| compound | symmetry | case | functional | remark | a_iso(¹¹⁹Sn) [MHz] | anisotropic ¹¹⁹Sn hyperfine coupling constant b (A∥ = a + 2b) [MHz] |
|---|---|---|---|---|---|---|
| rutile SnO2 | P4_2/mnm | (Zn_Sn–Ga_Sn) defect complex, charge -2, spin 1/2, about Cs symmetry, nucleus: Sn with 6 O at 1.99 to 2.11 Å, 3.71 Å from the atom with the most spin | DD-PBE0 on HSE06 geometries | the isotropic part lacks core polarization | 8.68 | -0.47 |